DFT results

compound	symmetry	theory	remark	highest phonon wavenumber at q = 0 (without LO–TO splitting) [cm^-1]
Sn₂HfTiO₆	Amm2	MACE-MPA-0 (machine-learned potential)	without LO-TO splitting	646